{"compound": "Si3GeSn2", "space_group": "P3m1", "method": "DFT-PBE", "lowest optical phonon frequency at Γ (imaginary shown as negative) [cm-1]": 50.59}
{"compound": "HfNbW2C3 (hafnium niobium tungsten carbide)", "space_group": "R3m", "method": "PET-OMat-S (machine-learned potential)", "lowest optical phonon frequency at Γ (imaginary shown as negative) [cm-1]": 71.72}
{"compound": "CrZnTe2 (chromium zinc telluride)", "space_group": "R-3m", "method": "PET-OMat-S (machine-learned potential)", "remark": "not the ground state", "lowest optical phonon frequency at Γ (imaginary shown as negative) [cm-1]": 67.26}
{"compound": "CdSnS3 (cadmium tin sulfide)", "space_group": "R-3", "method": "MACE-MPA-0 (machine-learned potential)", "lowest optical phonon frequency at Γ (imaginary shown as negative) [cm-1]": 42.92}
{"compound": "Sc5AlN6 (scandium aluminum nitride)", "space_group": "C2/m", "method": "PET-OMAD-S (machine-learned potential)", "lowest optical phonon frequency at Γ (imaginary shown as negative) [cm-1]": 165.6}
{"compound": "Zr3MoN4 (zirconium molybdenum nitride)", "space_group": "P-6m2", "method": "DFT-PBE", "lowest optical phonon frequency at Γ (imaginary shown as negative) [cm-1]": 29.73}
{"compound": "Mg3Cu5", "space_group": "Amm2", "method": "EAM (force field)", "lowest optical phonon frequency at Γ (imaginary shown as negative) [cm-1]": 77.40}
{"compound": "ZrTi4N5 (zirconium titanium nitride)", "space_group": "I4/m", "method": "PET-OMAD-S (machine-learned potential)", "lowest optical phonon frequency at Γ (imaginary shown as negative) [cm-1]": 185.9}
{"compound": "Hf2TiC3 (hafnium titanium carbide)", "space_group": "P-3m1", "method": "DFT-PBEsol", "lowest optical phonon frequency at Γ (imaginary shown as negative) [cm-1]": 126.3}
{"compound": "MgPbSeTe", "space_group": "R3m", "method": "DFT (LDA)", "lowest optical phonon frequency at Γ (imaginary shown as negative) [cm-1]": 69.59}
{"compound": "LiAgCl2 (lithium silver chloride)", "space_group": "P4/mmm", "method": "DFT-PBEsol", "lowest optical phonon frequency at Γ (imaginary shown as negative) [cm-1]": 50.78, "⟨ε∞⟩": 4.255}
{"compound": "TiNbC (titanium niobium carbide)", "space_group": "P3m1", "method": "PET-MAD-S 1.6 (machine-learned potential)", "lowest optical phonon frequency at Γ (imaginary shown as negative) [cm-1]": 195.6}